When an O atom (neighbours Ga at 1.85 Å (which has 4 O), Ga at 1.91 Å (4 O), Ga at 1.91 Å (4 O)) in amorphous InGaO_x (In/Ga = 1/1) (defect-free, melt-quenched sample 2, broadened by 1 eV, energy scale aligned to the experimental peak of ZnO) is calculated with r2SCAN with a full core hole (remark: such values missed their lab check; a learned potential made the glass), the photon energy at which the O K-edge absorption cross section first reaches 0.25 Mb is 533.14 eV, the intensity-weighted mean energy of the O K-edge absorption (528–548 eV) is 538.69 eV, the photon energy of the 1st of 3 absorption maxima at the oxygen K edge is 535.3 eV, the energy of the 2nd of 3 maxima in the oxygen K-edge X-ray absorption spectrum is 541.2 eV and the O K-edge XAS peak energy E_peak (3rd of 3) is 545.0 eV.
We ran r2SCAN with a full core hole on an O atom (neighbours In at 2.05 Å (which has 6 O), In at 2.07 Å (5 O), In at 2.11 Å (6 O)) in In2O3 in the amorphous phase (defect-free, melt-quenched sample 1, broadened by 1 eV, energy scale aligned to the experimental peak of ZnO) (remark: such values missed their lab check; a learned potential made the glass) and found that its photon energy at which the O K-edge absorption cross section first reaches 0.25 Mb is 531.51 eV, its intensity-weighted mean energy of the O K-edge absorption (528–548 eV) is 538.18 eV, its photon energy of the 1st of 2 absorption maxima at the oxygen K edge is 533.4 eV and its energy of the 2nd of 2 maxima in the oxygen K-edge X-ray absorption spectrum is 538.1 eV.
When an O atom (neighbours Ga at 1.95 Å (which has 3 O), Ga at 1.96 Å (5 O), In at 2.06 Å (4 O); 2.37 Å from the defect) at an O vacancy (charge 0; the missing O was bonded to 2 In, 1 Ga and 1 Zn; nearest metals Ga at 1.4 Å, In at 2.0 Å, Zn at 2.5 Å, In at 2.7 Å and Zn at 3.2 Å) in InGaZnO4 in the amorphous phase (broadening of 1 eV, energy axis shifted so the ZnO peak matches experiment) is calculated with r2SCAN with half a core hole (remark: such values missed their lab check; a learned potential made the glass), the photon energy at which the O K-edge absorption cross section first reaches 0.25 Mb is 531.34 eV, the intensity-weighted mean energy of the O K-edge absorption (528–548 eV) is 538.84 eV, the photon energy of the 1st of 3 absorption maxima at the oxygen K edge is 534.7 eV, the energy of the 2nd of 3 maxima in the oxygen K-edge X-ray absorption spectrum is 537.7 eV and the O K-edge XAS peak energy E_peak (3rd of 3) is 540.7 eV.
When an O atom (neighbours Ga at 1.87 Å (which has 4 O), In at 2.17 Å (5 O), In at 2.17 Å (5 O); 2.91 Å from the defect) at an O vacancy (charge +2; the missing O was bonded to 1 In, 1 Ga and 2 Zn; nearest metals Zn at 2.3 Å, In at 2.7 Å, Zn at 2.7 Å, Ga at 2.9 Å and Ga at 3.3 Å) in In-Ga-Zn oxide (amorphous, 3:1:2 metal atomic ratio) (broadening of 1 eV, energy axis shifted so the ZnO peak matches experiment) is calculated with r2SCAN with half a core hole (remark: such values missed their lab check; a learned potential made the glass), the photon energy at which the O K-edge absorption cross section first reaches 0.25 Mb is 531.44 eV, the intensity-weighted mean energy of the O K-edge absorption (528–548 eV) is 538.45 eV, the photon energy of the 1st of 2 absorption maxima at the oxygen K edge is 534.4 eV and the energy of the 2nd of 2 maxima in the oxygen K-edge X-ray absorption spectrum is 537.9 eV.
We ran r2SCAN with a full core hole on an O atom (of a hydroxyl; neighbours Zn at 2.02 Å (which has 5 O), Zn at 2.03 Å (4 O), In at 2.45 Å (6 O); H at 0.973 Å; 0.97 Å from the defect) at interstitial H (charge +1; as a hydroxyl; nearest metals Zn at 2.4 Å, In at 2.5 Å, Zn at 2.5 Å, In at 2.6 Å and In at 2.6 Å) in In-Ga-Zn oxide (amorphous, 4:2:3 metal atomic ratio) (broadening of 1 eV, energy axis shifted so the ZnO peak matches experiment) (remark: such values missed their lab check; a learned potential made the glass) and found that its photon energy at which the O K-edge absorption cross section first reaches 0.25 Mb is 533.22 eV, its intensity-weighted mean energy of the O K-edge absorption (528–548 eV) is 539.22 eV, its photon energy of the 1st of 2 absorption maxima at the oxygen K edge is 536.1 eV and its energy of the 2nd of 2 maxima in the oxygen K-edge X-ray absorption spectrum is 537.7 eV.
When an O atom (neighbours Ga at 1.89 Å (which has 5 O), Zn at 1.98 Å (4 O), In at 2.11 Å (6 O), Zn at 2.48 Å (6 O)) in In-Ga-Zn oxide (amorphous, 1:3:6 metal atomic ratio) (defect-free, melt-quenched sample 4, broadened by 1 eV, energy scale aligned to the experimental peak of ZnO) is calculated with r2SCAN with a full core hole (remark: such values missed their lab check; a learned potential made the glass), the photon energy at which the O K-edge absorption cross section first reaches 0.25 Mb is 532.40 eV, the intensity-weighted mean energy of the O K-edge absorption (528–548 eV) is 538.40 eV, the photon energy of the 1st of 3 absorption maxima at the oxygen K edge is 534.3 eV, the energy of the 2nd of 3 maxima in the oxygen K-edge X-ray absorption spectrum is 537.1 eV and the O K-edge XAS peak energy E_peak (3rd of 3) is 540.8 eV.
We ran r2SCAN with a full core hole on an O atom (neighbours Ga at 1.86 Å (which has 4 O), Zn at 1.97 Å (4 O), In at 2.04 Å (5 O); 3.13 Å from the defect) at an O vacancy (charge 0; the missing O was bonded to 1 In and 2 Ga; nearest metals Ga at 1.5 Å, Ga at 1.6 Å, In at 2.3 Å, Zn at 3.1 Å and Ga at 3.4 Å) in In-Ga-Zn oxide (amorphous, 1:1:2 metal atomic ratio) (broadening of 1 eV, energy axis shifted so the ZnO peak matches experiment) (remark: such values missed their lab check; a learned potential made the glass) and found that its photon energy at which the O K-edge absorption cross section first reaches 0.25 Mb is 531.52 eV, its intensity-weighted mean energy of the O K-edge absorption (528–548 eV) is 538.45 eV, its photon energy of the 1st of 2 absorption maxima at the oxygen K edge is 535.6 eV and its energy of the 2nd of 2 maxima in the oxygen K-edge X-ray absorption spectrum is 542.5 eV.
We ran LAK with a full core hole on r2SCAN geometries on an O atom (neighbours Zn at 1.87 Å (which has 4 O), Zn at 2.01 Å (5 O), In at 2.18 Å (6 O), In at 2.18 Å (6 O)) in amorphous InZnO_x (In/Zn = 1/1) (defect-free, melt-quenched sample 3, broadened by 1 eV, energy scale aligned to the experimental peak of ZnO) (remark: such values missed their lab check; a learned potential made the glass) and found that its photon energy at which the O K-edge absorption cross section first reaches 0.25 Mb is 532.02 eV, its intensity-weighted mean energy of the O K-edge absorption (528–548 eV) is 538.35 eV, its photon energy of the 1st of 2 absorption maxima at the oxygen K edge is 533.8 eV and its energy of the 2nd of 2 maxima in the oxygen K-edge X-ray absorption spectrum is 538.3 eV.
When an O atom (neighbours Zn at 2.02 Å (which has 4 O), Zn at 2.03 Å (4 O), In at 2.19 Å (6 O), In at 2.19 Å (6 O)) in amorphous In-Ga-Zn oxide (In:Ga:Zn = 2:1:2) (defect-free, quenched sample 2, 1 eV broadening, energy scale calibrated to ZnO's measured peak) is calculated with r2SCAN with half a core hole (remark: such values missed their lab check; a learned potential made the glass), the photon energy at which the O K-edge absorption cross section first reaches 0.25 Mb is 531.73 eV, the intensity-weighted mean energy of the O K-edge absorption (528–548 eV) is 538.44 eV, the photon energy of the 1st of 2 absorption maxima at the oxygen K edge is 534.2 eV and the energy of the 2nd of 2 maxima in the oxygen K-edge X-ray absorption spectrum is 537.5 eV.
When an O atom (neighbours Ga at 1.84 Å (which has 4 O), Zn at 2.19 Å (4 O), In at 2.26 Å (5 O), In at 2.35 Å (5 O); 2.91 Å from the defect) at an O vacancy (charge 0; the missing O was bonded to 2 In, 1 Ga and 1 Zn; nearest metals Ga at 1.7 Å, In at 2.0 Å, In at 2.2 Å, Zn at 2.2 Å and Zn at 3.1 Å) in In-Ga-Zn oxide (amorphous, 2:1:1 metal atomic ratio) (broadening of 1 eV, energy axis shifted so the ZnO peak matches experiment) is calculated with r2SCAN with half a core hole (remark: such values missed their lab check; a learned potential made the glass; it may ionize in a larger cell), the photon energy at which the O K-edge absorption cross section first reaches 0.25 Mb is 531.31 eV, the intensity-weighted mean energy of the O K-edge absorption (528–548 eV) is 538.35 eV, the photon energy of the 1st of 2 absorption maxima at the oxygen K edge is 534.4 eV and the energy of the 2nd of 2 maxima in the oxygen K-edge X-ray absorption spectrum is 539.1 eV.
When an O atom (neighbours Zn at 1.89 Å (which has 4 O), Zn at 1.92 Å (4 O), Zn at 2.03 Å (4 O), Ga at 2.07 Å (5 O)) in In-Ga-Zn oxide (amorphous, 1:3:2 metal atomic ratio) (defect-free, melt-quenched sample 4, broadened by 1 eV, energy scale aligned to the experimental peak of ZnO) is calculated with r2SCAN with half a core hole (remark: such values missed their lab check; a learned potential made the glass), the photon energy at which the O K-edge absorption cross section first reaches 0.25 Mb is 532.40 eV, the intensity-weighted mean energy of the O K-edge absorption (528–548 eV) is 539.46 eV, the photon energy of the 1st of 2 absorption maxima at the oxygen K edge is 534.9 eV and the energy of the 2nd of 2 maxima in the oxygen K-edge X-ray absorption spectrum is 539.7 eV.
We ran r2SCAN with half a core hole on an O atom (neighbours Ga at 1.83 Å (which has 4 O), Ga at 1.87 Å (4 O), In at 2.32 Å (6 O)) in In-Ga-Zn oxide (amorphous, 2:2:1 metal atomic ratio) (defect-free, melt-quenched sample 1, broadened by 1 eV, energy scale aligned to the experimental peak of ZnO) (remark: such values missed their lab check; a learned potential made the glass) and found that its photon energy at which the O K-edge absorption cross section first reaches 0.25 Mb is 532.24 eV, its intensity-weighted mean energy of the O K-edge absorption (528–548 eV) is 539.08 eV, its photon energy of the 1st of 3 absorption maxima at the oxygen K edge is 534.3 eV, its energy of the 2nd of 3 maxima in the oxygen K-edge X-ray absorption spectrum is 538.0 eV and its O K-edge XAS peak energy E_peak (3rd of 3) is 544.9 eV.
When an O atom (neighbours In at 2.06 Å (which has 5 O), In at 2.09 Å (5 O), In at 2.15 Å (5 O)) in In-Ga-Zn oxide (amorphous, 3:1:1 metal atomic ratio) (defect-free, melt-quenched sample 1, broadened by 1 eV, energy scale aligned to the experimental peak of ZnO) is calculated with r2SCAN with a full core hole (remark: such values missed their lab check; a learned potential made the glass), the photon energy at which the O K-edge absorption cross section first reaches 0.25 Mb is 531.62 eV, the intensity-weighted mean energy of the O K-edge absorption (528–548 eV) is 538.06 eV, the photon energy of the 1st of 2 absorption maxima at the oxygen K edge is 535.9 eV and the energy of the 2nd of 2 maxima in the oxygen K-edge X-ray absorption spectrum is 540.7 eV.
We ran r2SCAN with half a core hole on an O atom (of a hydroxyl; neighbours Zn at 2.05 Å (which has 4 O), Zn at 2.06 Å (4 O), Zn at 2.08 Å (5 O); H at 0.985 Å; 0.98 Å from the defect) at interstitial H (charge +1; as a hydroxyl; nearest metals Zn at 2.5 Å, Zn at 2.5 Å, Zn at 2.6 Å, Zn at 2.6 Å and Zn at 2.6 Å) in amorphous InZnO_x (In/Zn = 1/3) (broadening of 1 eV, energy axis shifted so the ZnO peak matches experiment) (remark: such values missed their lab check; a learned potential made the glass; includes a lasting rearrangement of the glass) and found that its photon energy at which the O K-edge absorption cross section first reaches 0.25 Mb is 533.83 eV, its intensity-weighted mean energy of the O K-edge absorption (528–548 eV) is 540.20 eV, its photon energy of the 1st of 3 absorption maxima at the oxygen K edge is 536.5 eV, its energy of the 2nd of 3 maxima in the oxygen K-edge X-ray absorption spectrum is 539.2 eV and its O K-edge XAS peak energy E_peak (3rd of 3) is 544.0 eV.
When an O atom (neighbours Zn at 1.94 Å (which has 4 O), Zn at 1.95 Å (4 O), Zn at 2.01 Å (4 O), Zn at 2.02 Å (3 O); 2.6 Å from the defect) at an O vacancy (charge 0; the missing O was bonded to 1 In and 3 Zn; nearest metals Zn at 1.5 Å, Zn at 1.7 Å, In at 1.9 Å, Zn at 2.5 Å and Zn at 3.6 Å) in In-Ga-Zn oxide (amorphous, 1:1:4 metal atomic ratio) (broadening of 1 eV, energy axis shifted so the ZnO peak matches experiment) is calculated with r2SCAN with a full core hole (remark: such values missed their lab check; a learned potential made the glass), the photon energy at which the O K-edge absorption cross section first reaches 0.25 Mb is 532.40 eV, the intensity-weighted mean energy of the O K-edge absorption (528–548 eV) is 538.52 eV and the energy of the sole O K-edge XANES peak is 536.1 eV.
We ran LAK with a full core hole on r2SCAN geometries on an O atom (neighbours Ga at 1.86 Å (which has 4 O), In at 2.06 Å (5 O), In at 2.17 Å (3 O); 3.22 Å from the defect) at an O vacancy (charge 0; the missing O was bonded to 3 In; nearest metals In at 1.4 Å, In at 2.1 Å, In at 2.2 Å, In at 3.2 Å and In at 3.6 Å) in In-Ga-Zn oxide (amorphous, 10:1:1 metal atomic ratio) (broadening of 1 eV, energy axis shifted so the ZnO peak matches experiment) (remark: such values missed their lab check; a learned potential made the glass) and found that its photon energy at which the O K-edge absorption cross section first reaches 0.25 Mb is 531.21 eV, its intensity-weighted mean energy of the O K-edge absorption (528–548 eV) is 538.07 eV, its photon energy of the 1st of 3 absorption maxima at the oxygen K edge is 534.4 eV, its energy of the 2nd of 3 maxima in the oxygen K-edge X-ray absorption spectrum is 537.7 eV and its O K-edge XAS peak energy E_peak (3rd of 3) is 539.5 eV.
We ran r2SCAN with a full core hole on an O atom (neighbours Zn at 1.98 Å (which has 4 O), In at 2.07 Å (4 O), Zn at 2.09 Å (4 O), Zn at 2.13 Å (4 O); 2.54 Å from the defect) at an O vacancy (charge +2; the missing O was bonded to 2 In and 2 Zn; nearest metals In at 2.5 Å, Zn at 2.6 Å, Zn at 2.6 Å, Zn at 2.6 Å and In at 2.7 Å) in amorphous In-Ga-Zn oxide (In:Ga:Zn = 5:1:6) (1 eV broadening, energy scale calibrated to ZnO's measured peak) (remark: such values missed their lab check; a learned potential made the glass) and found that its photon energy at which the O K-edge absorption cross section first reaches 0.25 Mb is 530.93 eV, its intensity-weighted mean energy of the O K-edge absorption (528–548 eV) is 538.64 eV, its photon energy of the 1st of 5 absorption maxima at the oxygen K edge is 533.3 eV, its energy of the 2nd of 5 maxima in the oxygen K-edge X-ray absorption spectrum is 534.8 eV, its O K-edge XAS peak energy E_peak (3rd of 5) is 537.4 eV and its O K-edge XAS peak position (4th of 5 peaks) is 539.2 eV.
We ran LAK with a full core hole on r2SCAN geometries on an O atom (of a hydroxyl; neighbours In at 2.18 Å (which has 6 O), In at 2.21 Å (5 O), In at 2.24 Å (6 O); H at 0.988 Å; 0.99 Å from the defect) at interstitial H (charge +1; as a hydroxyl; nearest metals In at 2.5 Å, In at 2.6 Å, In at 2.8 Å, In at 2.9 Å and In at 2.9 Å) in amorphous InGaO_x (In/Ga = 3/1) (broadening of 1 eV, energy axis shifted so the ZnO peak matches experiment) (remark: such values missed their lab check; a learned potential made the glass) and found that its photon energy at which the O K-edge absorption cross section first reaches 0.25 Mb is 533.61 eV, its intensity-weighted mean energy of the O K-edge absorption (528–548 eV) is 539.42 eV, its photon energy of the 1st of 2 absorption maxima at the oxygen K edge is 535.7 eV and its energy of the 2nd of 2 maxima in the oxygen K-edge X-ray absorption spectrum is 539.6 eV.
We ran LAK with a full core hole on r2SCAN geometries on an O atom (neighbours Ga at 1.84 Å (which has 4 O), Ga at 1.86 Å (4 O), Ga at 2.03 Å (5 O)) in Ga2O3 in the amorphous phase (defect-free, melt-quenched sample 1, broadened by 1 eV, energy scale aligned to the experimental peak of ZnO) (remark: such values missed their lab check; a learned potential made the glass) and found that its photon energy at which the O K-edge absorption cross section first reaches 0.25 Mb is 532.69 eV, its intensity-weighted mean energy of the O K-edge absorption (528–548 eV) is 538.83 eV, its photon energy of the 1st of 3 absorption maxima at the oxygen K edge is 534.2 eV, its energy of the 2nd of 3 maxima in the oxygen K-edge X-ray absorption spectrum is 540.0 eV and its O K-edge XAS peak energy E_peak (3rd of 3) is 546.0 eV.
When an O atom (neighbours Ga at 1.86 Å (which has 4 O), In at 2.13 Å (5 O), In at 2.23 Å (5 O), In at 2.31 Å (6 O); 2.62 Å from the defect) at an O vacancy (charge +2; the missing O was bonded to 1 In and 2 Ga; nearest metals Ga at 2.0 Å, In at 2.4 Å, Ga at 2.6 Å, Zn at 2.6 Å and In at 3.2 Å) in In-Ga-Zn oxide (amorphous, 1:2:1 metal atomic ratio) (broadening of 1 eV, energy axis shifted so the ZnO peak matches experiment) is calculated with r2SCAN with half a core hole (remark: such values missed their lab check; a learned potential made the glass; includes a lasting rearrangement of the glass), the photon energy at which the O K-edge absorption cross section first reaches 0.25 Mb is 531.63 eV, the intensity-weighted mean energy of the O K-edge absorption (528–548 eV) is 539.20 eV, the photon energy of the 1st of 2 absorption maxima at the oxygen K edge is 533.0 eV and the energy of the 2nd of 2 maxima in the oxygen K-edge X-ray absorption spectrum is 540.8 eV.